Calculated properties

Crystal & Symmetry & Functional & Remark & Result \\
\hline
LuBi$_{2}$O$_{4}$Br & P4/mmm & r2SCAN+rVV10 & without LO-TO splitting & highest optical phonon frequency at Γ 559 1/cm \\
Tl2ReNCl4 & P4mm & rev-vdW-DF2 & - & net magnetization 0.0 μ_B/atom \\
half-Heusler ZrRhSb & - & r²SCAN & - & ε$_{inf}$ 15.11; lowest Γ-point optical vibrational wavenumber 184 1/cm; max. Gamma-point phonon frequency (incl. LO/TO splitting) 246 1/cm; average polar-mode frequency ⟨ω⟩ 204 1/cm \\
Na$_{3}$PO$_{4}$ & I$\bar{4}$2m & r2SCAN+rVV10 & - & static relative permittivity 5 \\
RaBaCu$_{4}$As$_{4}$ & P4mm & r2SCAN, from the optical spectrum & - & Drude plasma energy ħω_p 4.25 eV \\
SrZr$_{4}$(AsO$_{4}$)$_{6}$ & R$\bar{3}$ & G₀W₀@r2SCAN & - & min. E$_{g}$^dir (G0W0, r2SCAN start) 7.59 eV; G₀W₀/r²SCAN gap difference E$_{g}$(direct) − E$_{g}$(fundamental) 0.01 eV \\
Sm$_{3}$Ga$_{5}$SnO$_{14}$ & P3 & r²SCAN & 4f moments left out & net magnetization 0.0 μ_B/atom \\
AgPH$_{2}$Se$_{2}$ & C2/m & HSE & - & calculated energy gap 2.0 eV \\